Crystal; Space group; System; Theory; Near-Fermi-level density of states (DOS, window half-width ≈ 0.4 eV) [states/eV per atom]; Spin polarisation in the vicinity of the Fermi level [%]; Largest on-site spin moment [μB]
Mn1 O4; P2/m; moments aligned ferromagnetically; LDA; 0.550; 37.92; 1.631